formula & space group & method & result \\
\hline
Be2CuPt3 & P4/mmm, No. 123 & DFT-r2SCAN & total DOS at the Fermi energy calculated with SOC 0.25 per eV per atom; SOC-corrected cohesive energy 5.08 eV atom⁻¹ \\
ZnAuCu2Y4 & R-3m, No. 166 & DFT-r2SCAN & total DOS at the Fermi energy calculated with SOC 0.58 per eV per atom \\
CuHf2LaP4 & Cmcm, No. 63 & DFT-r2SCAN & total DOS at the Fermi energy calculated with SOC 0.15 per eV per atom; SOC-corrected cohesive energy 5.41 eV atom⁻¹ \\
Au5Ge2Te7 & C2, No. 5 & r2SCAN+rVV10 & total DOS at the Fermi energy calculated with SOC 0.28 per eV per atom \\
Sn5Nb6Sc & R-3m, No. 166 & DFT-r2SCAN & total DOS at the Fermi energy calculated with SOC 0.36 per eV per atom \\
Zn15Pt2Ca2 & R-3m, No. 166 & DFT-r2SCAN & total DOS at the Fermi energy calculated with SOC 0.24 per eV per atom; SOC-corrected cohesive energy 2.24 eV atom⁻¹ \\
Ca4PdAu3 & I4/mmm & DFT-r2SCAN & total DOS at the Fermi energy calculated with SOC 0.59 per eV per atom \\
Co3CuSb12 & R-3 & DFT-r2SCAN & total DOS at the Fermi energy calculated with SOC 0.29 per eV per atom \\